The recoil ejection of TiH from the surface of clean TiN(100) surface after addition of 11.2 H/nm² (kick along the outward surface normal applied to TiH as a unit, 4 Ti-N and 1 Ti-H surface bonds, Ti 2.67 Å beneath the topmost atom, 0.71 nm² supercell, T = 0 K) was studied in r²SCAN, where its mean Ti-N bond length between it and the substrate before the kick equals 2.10 Å, its bond length d_Ti–H to the substrate before the impulse equals 2.11 Å, its intragroup Ti-H bond length before the kick equals 1.83 Å, its sum of Bader charges over the group's atoms prior to recoil equals 1.14 e, its Bader charge on the kicked Ti atom before the kick equals 1.72 e and its average QTAIM charge of the H atoms directly bonded to it before the impulse equals -0.69 e.